r2SCAN gives CuAgLa2 (space group P4/mmm) an atomic volume of 25.9 Å³/atom. HSE06 gives Sn substituting for Al (next to 2 Al, 4 B and 8 Fe) in Fe4Al3B2 (space group P4/mmm) (1 in 12) a mean density of states in a window of roughly ±0.4 eV centred on E_F of 0.165 states/eV per atom.